First-principles data

Ba4Au2AsP (space group P2/m), Si substituting for P, 1 in 4 by HSE06 (remark: doubtful: it includes the strain energy of another functional's geometry) → substitution energy 2.78 eV
In3Ga3AlSb7 (space group Cm), Cd(In) (site 2 of 3), 1 out of 9 by r2SCAN → substitution energy 0.53 eV
CaGa4O7 (space group C2/c), Se(O) (site 1 of 4), 1 out of 14 by PBEsol → substitution energy 3.78 eV
vacancy-ordered layered perovskite cesium bismuth bromide, Cl(Br) (next to 1 Bi), 1 out of 18 by WC (remark: doubtful: it includes the strain energy of another functional's geometry) → substitution energy -0.28 eV
H6AlO4Br (space group C2/c), Te(Br), 1 out of 4 by SevenNet-0+D3(BJ) (machine-learned potential) → substitution energy 2.71 eV
Mg5Al9 (space group R-3m), Zn(Al) (site 1 of 3), 1 out of 36 by r2SCAN+SOC (remark: doubtful: it includes the strain energy of another functional's geometry) → substitution energy -0.19 eV
AgInSnTe4 (space group I-4), Pb substituting for Sn, 1 in 5 by r2SCAN → substitution energy 0.43 eV
LaIr4Se8 (space group R-3m), Cl substituting for Se (site 1 of 2), 1 in 16 by r2SCAN → substitution energy -0.72 eV
Ca2Zn4Ga3Si (space group P-4m2), In(Zn) (site 3 of 3), 1 out of 12 by HSE06 → substitution energy 0.34 eV
LaBiTe (space group P4/nmm), I substituting for Te, 1 in 8 by r2SCAN (remark: doubtful) → substitution energy -0.43 eV
MgCd6Te7 (space group Cm), Ga(Cd) (site 3 of 3), 1 out of 12 by PBEsol (remark: doubtful: it relaxed to a cell whose proportions differ from the given one's by over 8%) → substitution energy 0.93 eV
HfPd6Ag (space group P4/mmm), Cu(Ag), 1 out of 4 by PBEsol → substitution energy 0.01 eV
SnPt3Se8 (space group P-3m1), In(Pt) (site 1 of 2), 1 out of 9 by r2SCAN+D3(BJ) → substitution energy -0.18 eV
spinel zinc gallate, Re(Zn), 1 out of 4 by r2SCAN → substitution energy 7.27 eV
HfNb2C2 (space group C2/m), Na(Hf), 1 out of 7 by LDA (remark: doubtful: it includes the strain energy of another functional's geometry) → substitution energy 4.64 eV
Cs3RbCd2Pb2 (space group Pm), In(Pb) (site 2 of 2), 1 out of 8 by PET-OMat-S (machine-learned potential) → substitution energy 0.46 eV
wolframite nickel tungstate, Cu(Ni), 1 out of 4 by vdW-DF (remark: doubtful: it includes the strain energy of another functional's geometry) → substitution energy 0.86 eV
thortveitite-type indium disilicate, Pt(In), 1 out of 6 by LDA (remark: doubtful: it includes the strain energy of another functional's geometry) → substitution energy 5.12 eV
ScAl5N6 (space group P3m1), Ge substituting for Al (site 1 of 5), 1 in 20 by HSE06 → substitution energy 4.10 eV
Ga8PAs5Sb2 (space group Pmm2), Bi(As) (site 2 of 3), 1 out of 10 by MS1 (remark: doubtful: it includes the strain energy of another functional's geometry) → substitution energy 1.14 eV
RuAl2 (space group I4/mmm), Pt substituting for Al, 1 in 18 by PBEsol (remark: doubtful) → substitution energy 0.37 eV
SrPtCuGa2 (space group Cmme), Sn(Ga) (5-fold site), 1 out of 12 by PET-OMat-S (machine-learned potential) → substitution energy -0.05 eV
Na2BSO4F3 (space group P-1), Mg(Na) (next to 3 F and 3 O), 1 out of 8 by PBEsol → substitution energy 2.65 eV
IrRh4 (space group R-3m), Ag substituting for Rh (next to 3 Ir and 9 Rh), 1 in 28 by r2SCAN+rVV10 (remark: doubtful: it includes the strain energy of another functional's geometry) → substitution energy 1.25 eV
Cu2HgSiSeTe3 (space group Cm), Zn substituting for Hg, 1 in 4 by HSE06 → substitution energy -0.61 eV
MgLaRhSi2 (space group I-4m2), Bi substituting for Si, 1 in 10 by r2SCAN → substitution energy 0.57 eV
Mn23C6 (space group Fm-3m), Ti(Mn) (12-fold site), 1 out of 23 by MACE-MPA-0 (machine-learned potential) → substitution energy -0.32 eV
HfTaS2Se2 (space group P3m1), P substituting for S (next to 3 Hf), 1 in 8 by r2SCAN-L (remark: doubtful: it includes the strain energy of another functional's geometry) → substitution energy 2.25 eV
La3Sb (space group Pm-3m), Ge substituting for Sb, 1 in 8 by HSE06 → substitution energy 1.18 eV
tungsten mononitride (WN) (space group Pm-3m), O(N), 1 out of 12 by MS2 (remark: doubtful: it includes the strain energy of another functional's geometry) → substitution energy -2.23 eV
Ca2Cu4PtGe3 (space group C222), Al(Ge) (4-fold site), 1 out of 9 by PBEsol → substitution energy -0.43 eV
V5Mo (space group P-3m1), W(V) (site 1 of 3), 1 out of 30 by HSE06 (remark: doubtful: it relaxed to a cell whose proportions differ from the given one's by over 8%) → substitution energy -0.15 eV